Simulation summary

orthorhombic Mg2InN (Cmcm) | r2SCAN | ħω_p 3.95 eV | root-mean-square Fermi velocity 9.82 ×10⁵ m/s | ρ·λ 33.3 ×10⁻¹⁶ Ω m² | ωp,min 0.45 eV | max. plasma freq. 5.09 eV | best-axis ρλ 20.7 ×10⁻¹⁶ Ω m²
triclinic C24H16Cd2N18 (P-1) | r2SCAN+rVV10 | Cd-site Vzz -3.62 ×10²¹ V/m² | Cd quadrupolar asymmetry parameter ηQ 0.75